crystal	system	functional	DOS within ~0.4 eV of E_F [states/eV per atom]
LTO lanthanum copper oxide	indium replacing copper, 1 in 4	HISS	0.058